At the DD-r2SCAN level, substitutional tellurium on the oxygen site ($\mathrm{Te_{O}}$) in monoclinic ZrO$_2$ (O site type: 3 × Zr at mean 2.09 Å, spin polarization 0 μB at q = +2 and 1 μB at q = +1, metastable minimum used for q = +1) (remark: it has rearranged away from the named sites; one charge is never the lowest (negative U)) shows a (+1/+2) thermodynamic transition level above the valence band edge of 3.66 eV and a (+1/+2) thermodynamic transition level below the conduction band edge of 2.35 eV.
At the DD-RSH-CAM level, substitutional zirconium on the zinc site ($\mathrm{Zr_{Zn}}$) in zinc-blende ZnSe (F$\bar{4}$3m) (remark: less sure for a partly filled d or f shell) shows a (+1/+2) thermodynamic transition level above the valence band edge of 1.59 eV, a (+1/+2) thermodynamic transition level below the conduction band edge of 1.49 eV, a (0/+1) thermodynamic transition level above the valence band edge of 2.54 eV and a (0/+1) thermodynamic transition level below the conduction band edge of 0.54 eV.
According to HSE, substitutional tantalum on the aluminum site ($\mathrm{Ta_{Al}}$) in B3 AlP (remark: spin-orbit coupling matters here, and is left out; less sure for a partly filled d or f shell) has a (+1/+2) thermodynamic transition level above the valence band edge of 0.69 eV, a (+1/+2) thermodynamic transition level below the conduction band edge of 1.60 eV, a (0/+1) thermodynamic transition level above the valence band edge of 1.32 eV and a (0/+1) thermodynamic transition level below the conduction band edge of 0.96 eV.
At the dielectric-dependent range-separated hybrid r2SCAN level, Hf_Mo in free-standing monolayer 2H-MoS$_2$ (remark: such values missed their lab check) shows a (0/+1) thermodynamic transition level above the valence band edge of 0.28 eV, a (0/+1) thermodynamic transition level below the conduction band edge of 2.48 eV, an ε(+1/0) − E$_{vac}$ of -6.38 eV, a (-1/0) thermodynamic transition level above the valence band edge of 1.18 eV, a (-1/0) thermodynamic transition level below the conduction band edge of 1.57 eV and an ε(0/-1) − E$_{vac}$ of -5.48 eV.
According to HSE, N on O's site in amorphous In-Ga-Zn oxide (In:Ga:Zn = 5:1:6) (at an O site originally bonded to Ga at 1.84 Å, In at 2.06 Å, In at 2.16 Å) (remark: a learned potential made the glass; not checked against measurements, and a related check on crystals missed; one site in one model) has a (-1/+1) thermodynamic transition level above the valence band edge of 1.32 eV.
According to r2SCAN+rVV10+SOC, bismuth adatom on free-standing single-layer phosphorene (remark: such values missed their lab check) has a (0/+1) thermodynamic transition level above the valence band edge of 0.40 eV, a (0/+1) thermodynamic transition level below the conduction band edge of 0.63 eV, an ε(+1/0) − E$_{vac}$ of -4.79 eV, a (-1/0) thermodynamic transition level above the valence band edge of 1.24 eV, a (-1/0) thermodynamic transition level below the conduction band edge of -0.21 eV and an ε(0/-1) − E$_{vac}$ of -3.95 eV.
According to DD-RSH-CAM + a hydrogenic model with r2SCAN's band mass, a lithium interstitial ($\mathrm{Li_{i}}$) in Ta$_3$N$_5$ (Cmcm) (remark: a lower state may be missing; this method missed its lab check) has a (0/+1) thermodynamic transition level above the valence band edge of 2.30 eV and a (0/+1) thermodynamic transition level below the conduction band edge of 0.00 eV.
At the DD-RSH-CAM level, Sn on Cd's site in wurtzite CdSe (P63mc) (remark: spin-orbit coupling matters here, and is left out; a charge may not be stable) shows a (+1/+2) thermodynamic transition level above the valence band edge of 1.38 eV, a (+1/+2) thermodynamic transition level below the conduction band edge of 0.73 eV, a (0/+1) thermodynamic transition level above the valence band edge of 1.59 eV and a (0/+1) thermodynamic transition level below the conduction band edge of 0.52 eV.
At the HSE level, substitutional boron on the oxygen site ($\mathrm{B_{O}}$) in rhombohedral YOF (remark: the host's gap may be too narrow) shows a (-3/-2) thermodynamic transition level above the valence band edge of 5.74 eV and a (-3/-2) thermodynamic transition level below the conduction band edge of 0.89 eV.
According to rev-vdW-DF2, Cl on S's site in free-standing monolayer PdS2 (pentagonal) (remark: such values missed their lab check) has a (0/+1) thermodynamic transition level above the valence band edge of -0.51 eV, a (0/+1) thermodynamic transition level below the conduction band edge of 1.81 eV, an ε(+1/0) − E$_{vac}$ of -6.29 eV, a (-1/0) thermodynamic transition level above the valence band edge of 1.14 eV, a (-1/0) thermodynamic transition level below the conduction band edge of 0.16 eV and an ε(0/-1) − E$_{vac}$ of -4.64 eV.
According to DD-r2SCAN, substitutional cadmium on the hafnium site ($\mathrm{Cd_{Hf}}$) in m-HfO$_2$ (M$_{tot}$ = 1 μ_B at q = -1, M$_{tot}$ = 0 μ_B at q = -2) (remark: one charge is never the lowest (negative U)) has a (-2/-1) thermodynamic transition level above the valence band edge of 1.56 eV and a (-2/-1) thermodynamic transition level below the conduction band edge of 5.02 eV.
At the DD-PBE0 on r2SCAN geometries level, Cu dissolved interstitially in a-Si:H with 10% H (lowest-energy site per supercell, averaged over supercells) (remark: not checked against measurements; a learned potential made the glass; charge or spin leaves the guest in some cells) shows a (0/+1) thermodynamic transition level above the valence band edge of 0.85 eV and a (-1/0) thermodynamic transition level above the valence band edge of 0.86 eV.